Simulation summary

| Crystal | Case | Method | Remark | EA [eV] |
|---|---|---|---|---|
| molybdenum disulfide | ultrathin sheet, two layers, turned 180°, S over Mo | DFT (LDA) | - | 4.5 |
| gallium selenide | ultrathin sheet, two layers, turned 180°, Se over Ga | PBEsol+D3(BJ) | - | 4.0 |
| molybdenum diselenide | ultrathin sheet, two layers, turned 180°, Se over Mo | HSE06@PBE | - | 3.6 |
| zirconium disulfide | ultrathin sheet | r²SCAN+rVV10 | - | 5.3 |
| indium monotelluride | ultrathin sheet, two layers, parallel, Te over Te | optB86b-vdW | - | 4.1 |
| tungsten disulfide | ultrathin sheet, two layers, turned 180°, S over a hollow | HSE06@PBE | - | 3.5 |
| PtO2 | sheet, two layers, turned 180°, O over a deeper O | DFT (LDA) | - | 5.5 |
| tungsten diselenide | ultrathin sheet, two layers, turned 180°, Se over Se | DFT-PBE | - | 3.5 |
| GaInS₂ | ultrathin sheet | PBE+D3(BJ) | doubtful | 4.6 |
| GaInSe₂ | ultrathin sheet | PBE+D3(BJ) | doubtful | 4.4 |
| InSe | sheet, two layers, turned 180°, Se over In | PBE+D3 | - | 4.6 |
| Bi₂Te₂S | ultrathin sheet, two layers, turned 180°, Te over S | r²SCAN+rVV10 | - | 4.5 |